DFT results

At the RPBE at r2SCAN's lattice level, S on C's site next to a vacancy of Si in 4H-SiC (space group P63mc) (4H polytype, charge -1, C1 but nearly Cs symmetry, atom: the defect's S, with 3 Si as neighbours) shows an ωE (stiffest axis, all other atoms clamped) of 387 cm-1. According to r²SCAN, O on a lattice site complexed with Sn on a lattice site in C (space group Fd-3m, #227) (charge +1, Cs symmetry, atom: the defect's O, with 2 C and 1 Sn as neighbours) has an ωE (stiffest axis, all other atoms clamped) of 911 cm-1, an Einstein-oscillator wavenumber ν̃_E for one atom vibrating along its second-stiffest axis in an otherwise rigid lattice of 720 cm-1 and an Einstein-oscillator wavenumber ν̃_E for one atom vibrating along its axis of smallest force constant in an otherwise rigid lattice of 583 cm-1. At the r²SCAN level, Si at the La position complexed with a missing O atom in hexagonal La2O3 (charge +3, at a 4-fold site of O, 6-fold site of O and a 4-fold site of O, C1 symmetry, atom: the defect's Si, with 4 O as neighbours) shows an ωE (stiffest axis, all other atoms clamped) of 637 cm-1, an Einstein-oscillator wavenumber ν̃_E for one atom vibrating along its second-stiffest axis in an otherwise rigid lattice of 617 cm-1 and an Einstein-oscillator wavenumber ν̃_E for one atom vibrating along its axis of smallest force constant in an otherwise rigid lattice of 573 cm-1. According to r²SCAN, B on Al's site next to a vacancy of Al in wurtzite AlN (space group P63mc) (charge 0, C1 symmetry, atom: the defect's B, with 4 N as neighbours) (remark: the ground state's spin is unsure) has an ωE (stiffest axis, all other atoms clamped) of 705 cm-1, an Einstein-oscillator wavenumber ν̃_E for one atom vibrating along its second-stiffest axis in an otherwise rigid lattice of 629 cm-1 and an Einstein-oscillator wavenumber ν̃_E for one atom vibrating along its axis of smallest force constant in an otherwise rigid lattice of 564 cm-1.